DFT results

| Compound | Symmetry | Functional | Remark | Formation energy [eV per atom] |
|---|---|---|---|---|
| Na2SiMoO6 | R-3, No. 148 | PBE | doubtful: it includes the strain energy of another functional's geometry | -2.09 |
| Sr2RuSnO6 | P4/mbm, No. 127 | LAK | doubtful: it includes the strain energy of another functional's geometry | -2.33 |